hybrid DFT (HSE06) gives In replacing Cd (In$_{\mathrm{Cd}}$) (next to 2 S and 2 Se) in orthorhombic ordered CdS$_{0.25}$Se$_{0.5}$Te$_{0.25}$ (Amm2, orthorhombic) (25% In) a calculated electronic gap between occupied and empty levels of 0.000 eV.

r2SCAN+rVV10 predicts that Cu replacing Al (Cu$_{\mathrm{Al}}$) (13-fold site) in triclinic Fe$_3$Al$_2$Si$_3$ (P$\bar{1}$, triclinic) (1 in 8) (remark: doubtful: the moment doesn't fit the electron count, so bands are partly filled on this k-mesh) has a calculated electronic gap between occupied and empty levels of 0.000 eV.

hybrid DFT (HSE06) gives a neutral Sc vacancy (V$_{\mathrm{Sc}}$) in tetragonal Sc$_2$MoO$_6$ (P4$_2$/mnm, tetragonal) (36-atom cell) a calculated electronic gap between occupied and empty levels of 1.865 eV, a cell spin magnetic moment of 1 Bohr magnetons and a maximum local spin moment of 0.964 Bohr magnetons.

hybrid DFT (HSE06) gives As replacing S (As$_{\mathrm{S}}$) (site 1 of 3) in hexagonal gallium(III) sulfide (1 in 18) (remark: doubtful) a calculated electronic gap between occupied and empty levels of 1.110 eV.

DFT (r2SCAN) gives As replacing S (As$_{\mathrm{S}}$) (site 1 of 6) in monoclinic ordered Cd$_{0.125}$Zn$_{0.875}$S$_{0.75}$Se$_{0.25}$ (Cm, monoclinic) (1 in 12) a calculated electronic gap between occupied and empty levels of 0.000 eV.

DFT (LDA) predicts that monoclinic ordered W$_{0.75}$Mo$_{0.25}$S$_{1.25}$Te$_{0.75}$ (Pm, monoclinic) has a calculated electronic gap between occupied and empty levels of 0.085 eV.

DFT (PBEsol) gives Pb replacing Si (Pb$_{\mathrm{Si}}$) (site 8 of 9) in monoclinic ordered Sn$_{0.375}$Ge$_{0.0625}$Si$_{0.5625}$ (Cm, monoclinic) (1 in 27) a calculated electronic gap between occupied and empty levels of 0.000 eV.

r2SCAN+D3(BJ) predicts that neutral N at an interstitial site (N$_{\mathrm{i}}$) in rhombohedral Ti$_4$SnTe$_8$ (R$\bar{3}$m, rhombohedral) (26-atom cell) (remark: doubtful: the moment doesn't fit the electron count, so bands are partly filled on this k-mesh) has a calculated electronic gap between occupied and empty levels of 0.000 eV.

DFT (r2SCAN) predicts that monoclinic In$_5$AlNP$_5$ (Cm, monoclinic) has a calculated electronic gap between occupied and empty levels of 0.000 eV.

DFT (PBEsol) gives Ta replacing Sn (Ta$_{\mathrm{Sn}}$) in stannite-type Cu$_2$HgSnSe$_4$ (1 in 4) a calculated electronic gap between occupied and empty levels of 0.000 eV.

DFT (LDA) predicts that a neutral Rb vacancy (V$_{\mathrm{Rb}}$) in orthorhombic Rb$_2$CdPb (Cmcm, orthorhombic) (32-atom cell) (remark: doubtful: the moment doesn't fit the electron count, so bands are partly filled on this k-mesh) has a calculated electronic gap between occupied and empty levels of 0.000 eV.

PBEsol+SOC predicts that tetragonal titanium disulfide (I4$_1$/amd, tetragonal) has a calculated electronic gap between occupied and empty levels of 0.000 eV.

DFT (PBEsol) predicts that Co substituting for Cr in MgCr2Te4 (I41/amd) (1 in 8) has a calculated electronic gap between occupied and empty levels of 0.047 eV.

TASK predicts that Pt substituting for Mg (3-fold site) in Mg3BN3 (P63/mmc) (1 in 24) has a calculated electronic gap between occupied and empty levels of 0.000 eV.

hybrid DFT (HSE06) gives Lu replacing Ca (Lu$_{\mathrm{Ca}}$) in cubic SrCaGe (F$\bar{4}$3m, cubic) (1 in 8) a calculated electronic gap between occupied and empty levels of 0.000 eV.

sX-LDA predicts that trigonal In$_4$Al$_{19}$GeAs$_4$Sb$_{20}$ (P3m1, trigonal) has a calculated electronic gap between occupied and empty levels of 0.000 eV.

mBEEF predicts that Hg replacing Al (Hg$_{\mathrm{Al}}$) (site 1 of 2) in trigonal Ga$_3$Al$_2$BAs$_6$ (P3m1, trigonal) (1 in 6) has a calculated electronic gap between occupied and empty levels of 0.000 eV.

r2SCANh predicts that CuZnP2O7 (C2) has a calculated electronic gap between occupied and empty levels of 2.703 eV and a maximum local spin moment of 0.789 Bohr magnetons.

HISS predicts that Cl replacing O (Cl$_{\mathrm{O}}$) (next to 1 Cu and 2 Mo) in copper molybdate-III (P$\bar{1}$, triclinic) (12.5% Cl) (remark: not the ground state) has a calculated electronic gap between occupied and empty levels of 1.594 eV, a cell spin magnetic moment of 1 Bohr magnetons and a maximum local spin moment of 0.786 Bohr magnetons.

DFT (r2SCAN) predicts that Ge replacing Ga (Ge$_{\mathrm{Ga}}$) (site 5 of 6) in rhombohedral Ga$_6$AlN$_7$ (R3m, rhombohedral) (16.7% Ge) has a calculated electronic gap between occupied and empty levels of 0.000 eV.

DFT (r2SCAN) predicts that As replacing Si (As$_{\mathrm{Si}}$) in stannite Cu$_2$ZnSiTe$_4$ (I$\bar{4}$2m, tetragonal) (1 in 4) has a calculated electronic gap between occupied and empty levels of 0.000 eV.

SG4 gives a neutral Ge interstitial (Ge$_{\mathrm{i}}$) in trigonal ordered Sn$_{0.125}$Ge$_{0.125}$Si$_{0.75}$ (P3m1, trigonal) (32-atom cell) a calculated electronic gap between occupied and empty levels of 0.000 eV.

DFT (PBEsol) gives tetragonal Ga$_2$SbBi (P$\bar{4}$m2, tetragonal) a calculated electronic gap between occupied and empty levels of 0.000 eV.

HSE06+D3(BJ) gives Sb replacing As (Sb$_{\mathrm{As}}$) in monoclinic AsP$_3$ (Cm, monoclinic) (1 in 12) a calculated electronic gap between occupied and empty levels of 0.000 eV.

DFT (r2SCAN) gives Sb substituting for Pb (site 1 of 3) in Pb6S2Se3Te (P-3m1) (1 in 24) a calculated electronic gap between occupied and empty levels of 0.000 eV.

hybrid DFT (HSE06) predicts that Cd replacing Sb (Cd$_{\mathrm{Sb}}$) in α-cesium antimony chloride (P$\bar{3}$m1, trigonal) (16.7% Cd) has a calculated electronic gap between occupied and empty levels of 0.000 eV.

DFT (r2SCAN) predicts that monoclinic Ga$_4$Al$_2$P$_3$Sb$_3$ (Pm, monoclinic) has a calculated electronic gap between occupied and empty levels of 0.075 eV.

WC gives Bi substituting for Si in BaSi2 (P4332) (1 in 32) (remark: doubtful: the moment doesn't fit the electron count, so bands are partly filled on this k-mesh) a calculated electronic gap between occupied and empty levels of 0.000 eV.

SOGGA gives Au replacing Ge (Au$_{\mathrm{Ge}}$) in rutile germania (1 in 8) a calculated electronic gap between occupied and empty levels of 0.000 eV.

hybrid DFT (HSE06) predicts that I replacing Te (I$_{\mathrm{Te}}$) (site 1 of 2) in trigonal ordered Cd$_{0.125}$Zn$_{0.875}$S$_{0.75}$Te$_{0.25}$ (P3m1, trigonal) (25% I) (remark: doubtful: the moment doesn't fit the electron count, so bands are partly filled on this k-mesh) has a calculated electronic gap between occupied and empty levels of 0.000 eV, a cell spin magnetic moment of 0.778 Bohr magnetons and a maximum local spin moment of 0.215 Bohr magnetons.

DFT (LDA) gives C substituting for O (site 1 of 4) in CaAl4O7 (C2/c) (1 in 28) a calculated electronic gap between occupied and empty levels of 0.746 eV.

DFT (PBEsol) gives Au replacing Cu (Au$_{\mathrm{Cu}}$) in rhombohedral copper(III) fluoride (R$\bar{3}$c, rhombohedral) (1 in 8) a calculated electronic gap between occupied and empty levels of 0.000 eV.